## CdCu2SiS4 (space group I-42m), Tl at the Cd position, site fraction 1/5
r²SCAN+D3(BJ)-ATM results
calculated width of the largest electronic gap close to EF: 1.227 eV
calculated energy of the lowest unoccupied state relative to the highest occupied state: 0.170 eV
observed: undoped CdCu2SiS4 (wurtz-stannite, Pmn21): band gap = 2.45 eV (300 K, indirect)

## YSc2 (space group P-3m1), Hf substituting for Y, 1 in 9
r²SCAN+D3(BJ) results
substitutional energy: 0.15 eV

## (11-20) Lu2Te3 surface (space group R-3), 14.6 Å thick
HSE06 results
CBM depth below vacuum: 4.32 eV

## (110) Al3NiCoRh surface (space group P4mm), 8.2 Å thick
PBEsol results
density of states within about 0.2 eV of the Fermi energy: 0.474 states/eV per atom
spin polarization near EF: -2.60 %
maximum spin magnetic moment on a single atom: 0.173 μB

## (010) Zn5PtY6 surface (space group Cmmm), 22.3 Å thick
HSE12s results
calculated energy band gap: 0.00 eV

## (010) VTi2Si3 surface (space group Amm2), 5.6 Å thick
HSE06 results
E_vac − EF: 4.54 eV

## MnCaBaTe3 (space group Cmcm), neutral Ca-on-Ba antisite defect, 36-atom supercell
r2SCAN results
remark: not the ground state
total spin moment ms of the cell: 30 μB
maximum spin magnetic moment on a single atom: 4.469 μB

## (010) SnPb2MgSe4 surface (space group C2/m), 8.3 Å thick
PBEsol results
ionization potential: 4.55 eV

## (001) SnPdLa surface (space group Pnma), 15.8 Å thick
MS-PBEl results
E_vac − EF: 2.89 eV

## GaNa5Ge2 (space group P21/m), Cd at the Ga position, site fraction 1/4
PBEsol results
substitutional energy: 0.66 eV

## NiRb4O4 (space group C2/m)
HISS results
net magnetic moment μ: 0.22 μ_B/atom

## Bi2Sn2Ca (space group Cmcm), neutral Bi vacancy (next to 4 Bi, 4 Ca and 4 Sn), 30-atom supercell
r2SCAN results
density of states within about 0.4 eV of the Fermi energy: 0.450 states/eV per atom

## KCuTe, (11-20) film, about 11 Å thick (on the ordered crystal's own axes), with Cs for the outermost K
LDA results
ionization potential: 3.59 eV

## (0001) Cu3Ni2Mg surface (space group R-3m), 12.5 Å thick
r2SCAN results
calculated energy band gap: 0.00 eV

## Ga3In5Se4S4 (space group P1), neutral Se vacancy (site 4 of 4), 32-atom supercell, elemental reference states
rVV10 results
E_form: 1.82 eV

## PdAu5Cu4 (space group Cmmm)
r2SCAN results
formation enthalpy: -0.09 eV/atom